Simulation summary

formula & system & theory & remark & shortest bond length Hf-O [Å] & longest bond length Hf-O [Å] & shortest bond length Hf-F [Å] & longest bond length Hf-F [Å] \\
\hline
amorphous HfO2 with 6.7 F per nm² & surface Hf atom (bonded to 2 O and 5 F; 1.9 Å below the adsorbate-free surface's top heavy atom) beside intact adsorbed HfCl4, coverage 0.84 per nm² & r2SCAN+rVV10 & one small patch, and a learned potential made the glass; the surface is metastable, as it has a lower form; a bond of the surface opens & 1.95 & 2.53 & 2.00 & 2.13 \\